zinc-blende aluminum antimonide by r²SCAN (remark: doubtful: the k-points may have missed a band edge, or a crossing of bands) -> electron effective mass 0.34 electron masses; vs experiment: electron mass = 0.39 m_e (zincblende)
LiZnP (lithium zinc phosphide) in #216 by GGA-PBE -> computed band gap 1.3 eV; vs experiment: band gap = 2.04 eV (half-Heusler)
Pb$_4$Cd$_4$S$_7$Se in #8 by PET-MAD-S 1.6 (machine-learned potential) (remark: without LO-TO splitting) -> highest zone-center phonon 291 cm⁻¹
InCl, sheet by revPBE -> computed band gap 3.0 eV
Co (cobalt) in #227 by MEAM (force field) -> shear modulus (Hill average) 88.19 GPa, Young's modulus (Hill average) 227.7 GPa, energy relative to the hcp structure 145.4 meV/atom; vs experiment: Co (P63/mmc): shear modulus = 74.82 GPa (polycrystal, 298 K), Young's modulus = 210 GPa (298 K)
In$_2$GaAlSbAs$_3$ in #25, +1% uniaxial strain along [010] by GGA-PBEsol -> energy relative to the unstrained cell 0.594 meV/atom, uniaxial stress, positive in tension 0.784 GPa
ScGaO$_3$ in #155, on the lattice of ScAlO3 by r²SCAN -> mean distance to the nearest neighbour 1.959 Å, mean distance from the Ga site to its 6 nearest neighbours 1.984 Å
AsB3O6 in C2, +3% uniaxial strain along [001] by GGA-PBEsol -> volume 11 Å³ per atom
Hg$_4$As in #166 by GGA-PBEsol -> density of states within about 0.2 eV of the Fermi level 0.469 states/eV per atom
Ti$_4$MoCAs$_4$ in #156 by PET-OMat-S (machine-learned potential) -> formation energy -0.5 eV per atom
SnSiO4 in Cmmm by PBE0@PBE -> computed smallest direct gap 4.749 eV
low-temperature orthorhombic lanthanum cuprate by GGA-PBE -> density of states within about 0.4 eV of the Fermi level 0.157 states/eV per atom